First-principles data

one Ru ad-atom on Ru(0001) covered by 1.0 ML of pseudomorphic Al by PBEsol (remark: not checked against measurements; the added element's arrangement is assumed) → adatom migration barrier for hopping in the most favorable direction 0.349 eV
a-In–Ga–Zn–O with cation ratio In:Ga:Zn = 1:1:4, Zn atom (bonded to 4 O; 2.61 Å from the defect) at interstitial H (charge -1; as H on metal; nearest metals Ga at 1.6 Å, Zn at 2.6 Å, Zn at 2.9 Å, Zn at 3.0 Å and Zn at 3.0 Å) by HSE06 on r²SCAN geometries (remark: such values missed their lab check; a learned potential made the glass; usually not the lowest form at this charge) → C_Q(⁶⁷Zn) -24.6 MHz
S_Al substitutional defect in the Σ11(113)[1$\bar{1}$0] STGB of AuCu3-type Al$_{3}$Sc, on an Al site in the boundary plane, one solute per 1.11 nm² by r2SCAN (remark: not checked against measurements) → energy of the segregated solute minus that of the solute on a substitutional site in bulk Al$_{3}$Sc -0.56 eV
free pair of neutral bromine and molybdenum atoms, lowest-energy state found, with respect to the isolated atoms by scalar-relativistic PBE0 (remark: not checked against measurements) → V(r = 2.2 Å) -2.881 eV
gaseous H2S2, name: disulfane by binary-encounter-Bethe (BEB) theory on Hartree-Fock orbitals with an ωB97M-V threshold (remark: not checked against measurements) → ⟨σ$_{ion}$ v⟩ for Maxwellian electrons at kT_e = 2 eV 3.2e-16 m³/s, ⟨σ$_{ion}$ v⟩ for Maxwellian electrons at kT_e = 3 eV 2.4e-15 m³/s, ⟨σ$_{ion}$ v⟩ for Maxwellian electrons at kT_e = 5 eV 1.4e-14 m³/s, ⟨σ$_{ion}$ v⟩ for Maxwellian electrons at kT_e = 10 eV 6.5e-14 m³/s
dissociation step *CH$_{3}$C(CH)CH$_{2}$ → *CH$_{3}$CCH$_{2}$ + *CH on the (100) facet of TiN terminated by both N and Ti by RPBE//rev-vdW-DF2 (remark: not checked against measurements) → ΔE$_{rxn}$ (species adsorbed separately) 1.31 eV
tetragonal HfSiO$_{4}$ [I4$_{1}$/amd], H–H complex (H$_\text{i}$–H$_\text{i}$), charge -2, C2 symmetry, atom: one of the defect's two H, with 2 Si as neighbours by r2SCAN → on-site IFC along the stiffest principal axis (rest of the lattice fixed) 15.6 eV/Å², intermediate principal value of the onsite force-constant tensor Φ$_{ii}$ (all other atoms clamped) 6.83 eV/Å², smallest eigenvalue of the on-site force-constant matrix with all other atoms held fixed 3.82 eV/Å², decrease in harmonic zero-point energy on replacing hydrogen with deuterium 79 meV
single Al adatom on clean tetragonal W$_{2}$N(001) (β-Mo$_{2}$N structure), non-reacted adsorption configuration by r²SCAN+rVV10 (remark: this method missed its lab check; the slab's magnetism may be an artefact; the surface is metastable, as it has a lower form) → −E$_{ads}$, relative to the free atom (positive for stable adsorption) 4.51 eV
HfO$_{2}$:Ce (Pca2₁, Ce on 6.25% of cation sites), ε$_{biax}$ = -3%, (001) film, one Hf$_{30}$Ce$_{2}$O$_{64}$ SQS, monodomain, axes: 1 long, 3 along P (P = 0 in fluorite) by LDA (remark: not checked against measurements) → elastic stiffness constant C$_{44}$ 97 GPa, elastic stiffness constant C$_{55}$ 108 GPa, elastic stiffness constant C$_{66}$ 159 GPa
rhombohedral ZnInGaO$_{4}$ [R3m], Cr on the Zn site (Cr$_\text{Zn}$), ordered approximant, +2 charged defect, 2 unpaired e⁻, excl. free-carrier scattering, directional avg. by HSE06 (partly with r²SCAN force constants) + T-matrix and Boltzmann transport (remark: the same calculation in r2SCAN missed its lab check on dopants that give free carriers; the defect's scattering is probably a little low; leaves out scattering by the defect's spin or reorientation; the real, disordered material conducts heat much less well) → κ$_{ph}$ (T = 300 K, n$_{def}$ = 1 × 10¹⁷ cm⁻³) 25.4 W/m·K, phononic thermal conductivity at 300 K with 1 × 10¹⁸ defects per cubic centimeter 25.3 W/m·K, phonon contribution to the thermal conductivity at 300 K with 1 × 10¹⁹ defects per cm³ 24.8 W/m·K, κ$_{latt}$(300 K) at a defect concentration of 1×10²⁰ cm⁻³ 21.2 W/m·K, 300 K lattice thermal conductivity at a defect density of 1E21 cm-3 13.0 W/m·K
cubic Si [Fd$\bar{3}$m], stretched along [110], otherwise unconstrained by r2SCAN → ε$_{trans}$ (⊥ load, ⊥ [001]) at ε$_{axial}$ = +1% -0.1 %, ε$_{trans}$ (⊥ load, ⊥ [001]) at ε$_{axial}$ = +2.5% -0.1 %, ε$_{trans}$ (⊥ load, ⊥ [001]) at ε$_{axial}$ = +5% -0.3 %, ε$_{trans}$ (⊥ load, ⊥ [001]) at ε$_{axial}$ = +7.5% -0.4 %, ε$_{trans}$ (⊥ load, ⊥ [001]) at ε$_{axial}$ = +10% -0.4 %, ε$_{trans}$ (⊥ load, ⊥ [001]) at ε$_{axial}$ = +12.5% -0.5 %
SiO2 [P3121], α-quartz structure, in tension along [10-10], other stresses relaxed by RPBE (remark: not checked against measurements; another distortion may set in much earlier; the crystal gives way abruptly) → critical engineering strain ε$_{c}$ at peak tensile stress 37.5 %
cubic IrAl [Pm$\bar{3}$m], freestanding 1.06-nm-thick (110)-oriented thin film, 5 atomic layers thick, top surface covered by an ordered oxygen overlayer at 7.9 atoms nm⁻², T = 300 K, current ∥ [001] by r2SCAN (remark: not checked against measurements) → Sharvin conductance per width G$_{Sh}$/W at a Fermi-level offset of -0.2 eV 9.94 G₀/nm, Sharvin conductance per width G$_{Sh}$/W at a Fermi-level offset of -0.1 eV 10.1 G₀/nm, Sharvin conductance per width G$_{Sh}$/W at a Fermi-level offset of +0.1 eV 9.86 G₀/nm, Sharvin conductance per width G$_{Sh}$/W at a Fermi-level offset of +0.2 eV 9.63 G₀/nm
Ba + Ba system (two neutral atoms in free space), lowest state identified, spin-unrestricted SCF by scalar-relativistic r²SCAN → ⟨S²⟩(R = 0.8 Å) 6.04, ⟨S²⟩(R = 0.9 Å) 2.01, ⟨S²⟩(R = 1 Å) 2.01, ⟨S²⟩(R = 1.1 Å) 2.01, ⟨S²⟩(R = 1.2 Å) 2.00, ⟨S²⟩(R = 1.3 Å) 6.01
rutile (TiO$_{2}$), Ta interstitial (Ta$_\text{i}$) by r2SCAN (remark: the spin is unsure; a lower state may be missing) → unpaired-spin count for q = +4 1
an intermediate of the gas-phase oxidative addition Ni(PF3)3 + H2 → NiH2(PF3)3, singlet, with both the old and the new bonds by ωB97X-D3(BJ) → distance between the two H atoms of the breaking bond 0.83 Å, bond order (Mayer) of the cleaving H–H bond 0.69, Ni–H separation for the bond created by the reaction 1.65 Å, nickel-hydrogen bond order from Mayer analysis for the bond that the reaction forms 0.29
CN(ads) on Ti$_{5}$Si$_{3}$(0001) with Si/Ti termination by rev-vdW-DF2 (remark: the program warned about an electronic state) → total net Bader charge summed over the adsorbate atoms -1.97 e, ΔΦ upon adsorption (1 adsorbate per 1.44 nm²) 0.07 eV, highest adsorbate normal-mode frequency (harmonic approximation) 1295 cm-1
reaction MoO2F2(g) + SiH(CH3)3(g) → Mo(s) + SiF2(g) + 2 CO(g) + 7/2 H2(g) + CH3(g) by rev-vdW-DF2 (remark: this method missed its lab check, putting depositions too far uphill) → reaction energy from total electronic energies 6.61 eV, thermodynamic driving force as ΔG of reaction at 200 °C, each gas at 1 bar 2.32 eV, thermodynamic driving force as ΔG of reaction at 300 °C, each gas at 1 bar 1.59 eV, thermodynamic driving force as ΔG of reaction at 400 °C, each gas at 1 bar 0.86 eV
polar orthorhombic (Pca21) HfO2 with La on 6.25% of the cation sites and compensating vacancies on 1.56% of the O sites, with the dopants filling adjacent cation planes in turn, normal to the polar phase's c axis, stress-free, Hf30La2O63 cell, uniform polarization reversal through the tetragonal structure by r2SCAN (remark: the same calculation in r2SCAN+rVV10 missed its lab check; the tetragonal structure is distorted; real films switch at far lower fields) → E$_{c}$,int from the path's maximum slope, forward direction 19.2 MV/cm, intrinsic coercive field from max. dE/dP along the path, backward switching 8.5 MV/cm
(31$\bar{4}$0)-oriented 180° domain wall in MgSe with the wurtzite structure, IDB*-type boundary kinked every 3½ cells, advancing by displacement of its kinks, biaxially strained by +3% in the plane normal to the polar axis by r²SCAN+rVV10 (remark: this method missed its lab check) → expansion across the domain wall 7 pm
free pair of neutral niobium and rhenium atoms, putative electronic ground state by scalar-relativistic r²SCAN → energy of the highest occupied orbital at an internuclear distance of 0.8 Å -3.07 eV, energy of the highest occupied orbital at an internuclear distance of 0.9 Å -3.35 eV, energy of the highest occupied orbital at an internuclear distance of 1 Å -3.44 eV, energy of the highest occupied orbital at an internuclear distance of 1.1 Å -3.46 eV, energy of the highest occupied orbital at an internuclear distance of 1.2 Å -3.49 eV, energy of the highest occupied orbital at an internuclear distance of 1.3 Å -3.56 eV
Zr-doped BaTiO$_{3}$ perovskite (1 Zr replacing Ti per 8 f.u.), R3m symmetry, under stress-free conditions by r²SCAN+rVV10 (remark: not checked against measurements) → average length of the bonds to barium 2.848 Å, minimum Ba bond distance d$_{min}$ 2.764 Å, effective coordination number (ECoN) of Ba 11.9, largest barium shift from the ideal position 0.12 Å, average length of the bonds to titanium 1.944 Å, minimum Ti bond distance d$_{min}$ 1.858 Å
gas-phase dissociation MgMeCl → MgCl + CH3 by B2GP-PLYP-D3(BJ)//ωB97X-D3(BJ) (remark: not checked against measurements) → bond dissociation energy at 0 K 2.63 eV
wurtzite Ga$_{0.75}$Sc$_{0.25}$N with 50% Al on the cation sublattice, fully relaxed Al$_{24}$Sc$_{12}$Ga$_{12}$N$_{48}$ supercell, one special quasi-random structure by PBEsol → lattice constant a 3.239 Å, lattice parameter c 5.064 Å
fcc Rh Σ3 (77$\bar{5}$)/($\bar{1}$ $\bar{1}$ 11) [1$\bar{1}$0] asymmetric tilt grain boundary by r2SCAN (remark: not checked against measurements) → ideal work of separation 3.90 J/m2
free pair of neutral hydrogen and silver atoms, lowest-energy state found, with respect to the isolated atoms by scalar-relativistic MP2 (remark: not checked against measurements) → V(r = 0.25 Å) 615.8 eV, V(r = 0.3 Å) 420.2 eV, V(r = 0.35 Å) 292.5 eV, V(r = 0.4 Å) 206.0 eV, V(r = 0.45 Å) 146.6 eV, V(r = 0.5 Å) 105.5 eV
ferroelectric Pca2_1 Hf$_{0.5}$Zr$_{0.5}$O$_{2}$(001) film sandwiched between Ti-terminated TiN(111) electrodes under short-circuit conditions, single-domain ordered alloy with 8 cation layers, abrupt contacts to rock-salt TiN strained to the film's lattice, zero of polarization at cubic fluorite, polarized away from the top contact, where 1/6 O is added per outermost cation by LDA on r²SCAN+rVV10 geometries (remark: not checked against measurements; the film became distorted at an interface; the reference film became distorted at an interface) → top-interface n-type SBH change from its stoichiometric value -0.05 eV
the gas-phase silylation MoO2F2 + Si2H6 → MoO2(SiH3)F + SiH3F by ωB97M-V//ωB97X-D3(BJ) → Eckart tunneling correction factor for the highest transition state at 100 °C 1, Eckart tunneling correction factor for the highest transition state at 200 °C 1, Eckart tunneling correction factor for the highest transition state at 300 °C 1, Eckart tunneling correction factor for the highest transition state at 400 °C 1
gaseous MnCl(CO)3, name: tricarbonylchloromanganese by ωB97M-V without VV10//ωB97X-D3(BJ) → net dipole moment 1.80 D
Al(EtCp)Cl2 adsorbed on Al-terminated RuAl(100) by rev-vdW-DF2 → ΔZPE of adsorption -0.09 eV, total net Bader charge summed over the adsorbate atoms -1.75 e, ΔΦ upon adsorption (1 adsorbate per 1.61 nm²) 0.38 eV, highest adsorbate normal-mode frequency (harmonic approximation) 3039 cm-1
cleavage of hydrogen from surface-bound CH$_{3}$CH$_{2}$CH$_{3}$, with CH$_{3}$CH$_{2}$CH$_{2}$ and H both staying adsorbed, on tetragonal MoSi$_{2}$(112) terminated by silicon by harmonic transition-state theory on rev-vdW-DF2 (remark: this method missed its lab check on barriers) → log10(k$_{f}$/s⁻¹) at 200 °C -1.9, log10(k$_{f}$/s⁻¹) at 300 °C 0.5, log10(k$_{f}$/s⁻¹) at 400 °C 2.2, log10 of the reverse rate coefficient in s⁻¹ per surface site at 300 °C, for unit coverages of the reacting species -5.2, log10 of the reactive uptake coefficient per gas-surface collision at T = 300 °C -12.0
Cu2O(100) with 5.6 bridging OH per nm² (a model of copper's native oxide), reaction O-H* + MoCl5 → O-MoCl4* + HCl at a full inhibitor layer of aniline (bound by aniline + OH* → C6H6N* + H2O; 4.2 per nm²), less one molecule per cell,, 1.43 nm² cell, gas at 10 Pa by transition-state theory on r²SCAN+rVV10 (remark: not checked against measurements; an unconfirmed saddle; with estimated vibrations) → lg of the reactive collision probability at the surface at 400 °C 0.0